First-principles data

[r2SCAN+rVV10] OH-terminated α-cristobalite SiO2(101) (single silanols, 4.9 OH/nm²), reaction O-H* + HfCp(NMe2)3 → O-Hf(NMe2)3* + CpH (with further changes of bonds; HfCp(NMe2)3 = (cyclopentadienyl)tris(dimethylamido)hafnium), A = 1.63 nm² per cell (remark: not checked against measurements; other bonds change too; the gaseous product is hardly bound there): ΔEr for forming the adsorbed products from the non-interacting reactants = -1.45 eV
[r2SCAN+rVV10] bare Ru(0001), reaction Ru(tmm)(CO)3 → C7H5O3Ru* + H* (by C-H scission; Ru(tmm)(CO)3 = tricarbonyl(trimethylenemethane)ruthenium) at a full inhibitor layer of acetone (bound by acetone → C3H5O* + ½ H2; 4.4 per nm²), 1.57 nm² cell (remark: not checked against measurements; no path to this product was searched; the inhibitors move aside, over an unknown barrier): ΔEr for forming the adsorbed products from the non-interacting reactants = -0.12 eV
[transition-state theory on rev-vdW-DF2//r2SCAN+rVV10] hydroxylated monoclinic HfO2(-111), with 2.3 terminal OH and 2.3 bridging OH per nm², tricarbonyl(trimethylenemethane)ruthenium adsorbed on a full inhibitor layer of (dimethylamino)trimethylsilane (bound by SiMe3(NMe2) + H* → SiC3H9* + C2H7N; 3.1 per nm²), less one molecule per cell,, 1.31 nm² cell, gas at 10 Pa (remark: not checked against measurements; the reference layer relaxed to a lower form; with estimated vibrations): log₁₀ of the equilibrium fractional surface coverage of the undissociated molecule at 250 °C, reactions excluded = -12.6
[transition-state theory on r2SCAN+rVV10] pristine TiN(100), reaction [CH3O]* + Ru(tmm)(CO)3 → [CH3O]Ru(tmm)(CO)2* + CO (Ru(tmm)(CO)3 = tricarbonyl(trimethylenemethane)ruthenium) at a full inhibitor layer of trimethoxy(phenyl)silane (bound by SiPh(OMe)3 → SiC8H11O2* + CH3O*; 1.1 per nm²), 1.78 nm² surface unit cell, gas-phase pressure of 10 Pa (remark: not checked against measurements; from a constrained structure, not a true saddle; with estimated vibrations): lg(r_net / s⁻¹) per site, competing pathways excluded, T = 150 °C = -14.6, lg(r_net / s⁻¹) per site, competing pathways excluded, T = 250 °C = -12.3, lg(r_net / s⁻¹) per site, competing pathways excluded, T = 350 °C = -10.7